Simulation summary

formula; symmetry; case; theory; remark; G_ball/W [G₀/nm]; area-specific ballistic conductance G_bal/A [×10¹⁵ S/m²]; specific ballistic conductance (G/A) divided by its bulk value; ratio of electrical conductivity to that of the bulk for a common constant relaxation time; ballistic conductance relative to the clean film along the same crystal direction
CoAl; Pm-3m, cubic; free-standing (110) slab, 0.8 nm thick,, 4 atomic layers, with 8.9 F atoms/nm² adsorbed in an ordered layer on the top face, 300 K, current along [001]; DFT (PBEsol); not checked against measurements; 9.00; 0.873; 1.80; 1.21; 0.946